First-principles data

compound  symmetry  case  theory  remark  result
SiH2I2* → SiH2I* + I* step on IrSi(011) with Si termination, axes b < a < c, and 19.1 Ir per nm² preadsorbed  -  lateral cell area: 1.57 nm²  optB88-vdW//rev-vdW-DF2  the same calculation in rev-vdW-DF2 missed its lab check on clean surfaces' barriers; the surface itself rearranges; an adsorbed state may be short-lived; the saddle is mainly another motion than the bond's breaking  E_a,rev (from separately adsorbed products) 2.15 eV
HfOF2 in the amorphous phase  -  reaction Hf(acac)2* + F* + Hacac(g) → Hf(acac)3* + HF(g) at a top Hf atom (originally bonded to 6 F), A = 1.39 nm² per surface cell  ωB97M-V//r2SCAN+rVV10  not checked against measurements; a state may be metastable; crowded by its periodic images; one site of one small amorphous model  ΔE_uptake of the ligand -0.34 eV
coherent Si0.5Ge0.5/Si(001) heterostructure with Si0.5Ge0.5 strained to the substrate  -  Si atom (bonded to 1 H at 1.71 Å and 4 Si at 2.33 to 2.53 Å; bonded to the added H; 6.3 Å into the Si from the interface) at interstitial H (charge -1; 7.3 Å into the Si from the interface) in a stack  PBEsol ΔSCF on HSE06 geometries  atoms' shifts narrowly missed their lab check; one small model of the interface; the frozen core made Si's shifts 12% too large in test molecules  Si 2p chemical shift relative to the same atom in the absence of the defect -0.37 eV; Si 2p chemical shift due to initial-state effects, relative to the same atom in the defect-free system -0.38 eV; screening part of the defect-induced Si 2p core-level shift (same atom, with vs. without the defect) 0.01 eV
the reaction Ir(MeCp)(chd)* → Ir(chd)* + (MeCp)* on Ir(211) precovered with 7.7 CO per nm²  -  1.82 nm² cell, chd: 1,3-cyclohexadiene  RPBE//rev-vdW-DF2  an adsorbate's ring lies on the surface, and has nearly left its metal; the reactant is unbound in this method, so this means little  E_TS − E_IS, with the adsorbed reactant as initial state 0.16 eV
[Hf(C8H4O4)(OH)2(H2O)3]⁰(aq)  -  pentagonal bipyramidal, singlet, ligand bound by 2 carboxyl O; ligand, in any protonation state: phthalate  ωB97M-V/SMD//B3LYP-D4 with 12 explicit outer waters  -  total IAO charge on the outer water molecules 0.02 e
Ru/Ag(100), single adatom at a close-packed step  -  -  DFT (PBEsol)  the same calculation in r2SCAN+rVV10 missed its lab check on metal adatoms; the adatom is metastable, as it's lower once it enters or rearranges the surface  ΔE_ads at the bottom of the step, from the free atom (negative for exothermic adsorption) -4.092 eV
Si DB (O_3 back-bonds) with added F near the SiO2/Si(111) interface  -  a-SiO2 side of interface 2, d = 4.8 Å  HSE06 hybrid DFT  one site in one model; the site was built around H, so may be tight; a lower structure may be missing; not checked against measurements  passivation energy E_pass vs. molecular F2 (E_F = E_v + E_g/2 of Si, exothermic if negative) -6.18 eV; ΔE_rxn for passivation (HF in, 1/2 H2 out, E_F at Si midgap, neg. = exothermic) -3.27 eV
AlN (10-10) bearing one F on every topmost Al atom and one H on every topmost N atom  -  recoil ejection of AlF from the surface, T = 0 K, supercell area 0.93 nm², one trajectory following a 14.74 eV outward normal recoil of the whole AlF species, with its Al atom 1.56 Å deeper than the topmost atom and 3 Al–N bonds to the surface  r2SCAN molecular dynamics  -  AlF displacement along the outward normal at t = 6.91 fs 0.53 Å; AlF displacement along the outward normal at t = 14.17 fs 1.04 Å; AlF displacement along the outward normal at t = 22.4 fs 1.53 Å; AlF displacement along the outward normal at t = 32.9 fs 2.04 Å; AlF displacement along the outward normal at t = 46.4 fs 2.55 Å; AlF displacement along the outward normal at t = 62.9 fs 3.02 Å
hafnium diboride  P6/mmm, #191  Mo diffusing by the vacancy mechanism, on the Hf sublattice, in a pair with one Hf vacancy  RPBE on r2SCAN geometries  the same calculation in r2SCAN missed its lab check; may not be converged with the cell's size; a lower path may be missing  activation energy of diffusion at a fixed vacancy concentration 5.84 eV
AlSb  F-43m  recoiling Al atom, bonded to 4 Sb, 144-atom cell at 0 K, kicked about 3° off [100], 53° from pointing at a bonded neighbour, on a line that passes 2.0 Å from the Sb atom 4.7 Å ahead, one trajectory after a recoil of 14.3 eV  r2SCAN molecular dynamics  -  excess potential energy over the defect-free crystal at t = 3.35 fs 0.45 eV; excess potential energy over the defect-free crystal at t = 5.62 fs 1.20 eV; excess potential energy over the defect-free crystal at t = 7.97 fs 2.17 eV; excess potential energy over the defect-free crystal at t = 11.68 fs 3.68 eV; excess potential energy over the defect-free crystal at t = 17.02 fs 4.85 eV; excess potential energy over the defect-free crystal at t = 24.03 fs 4.54 eV
cleavage of the Sc–O bond by aqueous F⁻ in the ScCl2(H2O)-OSc(OH)2(H2O) cluster model of Sc2O3  -  3 additional explicit water molecules, 1 M etchant, pathway in which the metal first binds the incoming group  ωB97M-V/SMD//B3LYP-D4  this method missed its lab check; includes the metal's uptake of water; the metal may hold too few waters; forms with a further bridge, which can be much lower, were left out  Gibbs energy change ΔG for forming the prereaction complex from the separated reactants at 25 °C -87.5 kJ mol⁻¹; G(TS1) − G(separated reactants) for Sc–F formation at 25 °C -53.1 kJ mol⁻¹; free energy at 25 °C of the intermediate with the bond unbroken and a new non-aqua ligand on the metal centre, relative to the isolated reactants -125.2 kJ mol⁻¹; Gibbs free energy of TS2 (Sc–O bond cleavage with H transfer) relative to the separated reactants at 25 °C -74.1 kJ mol⁻¹; relative Gibbs energy of the post-reaction complex (25 °C, separated reactants as zero) -92.8 kJ mol⁻¹
3C-silicon carbide  -  N_C-V_Si pair, 3C polytype, charge -1, spin 1, about C3v symmetry, nucleus: C with 3 Si at 1.82 to 1.83 Å, with the most spin, mean of 3 alike  DD-PBE0 on HSE06 geometries  -  A_iso(¹³C) 62.6 MHz; ¹³C anisotropic hyperfine parameter b (A∥ = a + 2b) 22.7 MHz; spin density integrated over the atom's Voronoi cell 0.522 electrons
alpha-aluminium oxide  -  Zn_Al-H_i pair, total magnetization (μB): 2 for q = +2, 1 for q = +1  DD-r2SCAN  it has rearranged away from the named sites; one vibration describes it poorly; the carrier changes its orbital on the way; such barriers missed their lab check, and real ones can be far lower  Marcus activation energy for hole capture by the defect in charge state +1 0.01 eV
a-InGaZnO4 with 6.9 surface OH sites per nm²  -  band of the bend of OH bonded to Ga (the higher in wavenumber of 2 such; one mode per cell) at the reacting site before the step O-GaMe2* + H2O → O-GaMe(OH)* + CH4 (earlier: GaMe3 binds at O-H and loses Me as CH4), A_cell = 1.2 nm²  DFT (PBEsol)  not checked against measurements; one small patch, and a learned potential made the glass; noisy force constants  infrared intensity I_⊥ (per cell, field perpendicular to the surface plane) 17 km/mol
HZO  Pc, #7  Si_Hf-Ta_Hf pair, ferroelectric orthorhombic phase with alternating (001) planes of Hf and Zr, q = +1  r2SCAN meta-GGA  such values missed their lab check, which had only other elements  initial-state chemical shift of the zirconium 3d binding energy for one atom 4.4 Å from the centre of the defect, referenced to the perfect lattice 0.12 eV; initial-state chemical shift of the zirconium 3d binding energy for one atom 4.5 Å from the centre of the defect, referenced to the perfect lattice 0.51 eV
HF attack, with H3O⁺, on the Si-Si bond of Si(OH)F-Si in water, at an edge site of a ten-atom Si cluster capped with H that models a Si(100) surface  -  explicit solvation +3 H2O, 1 M etchant, components pre-bound, second alternative to the lowest path located, associative (addition first)  ωB97M-V/C-PCM//B3LYP-D4  this method missed its lab check  overall free-energy barrier ΔG‡ (25 °C, largest climb from the reactants or any earlier minimum) 110.4 kJ mol⁻¹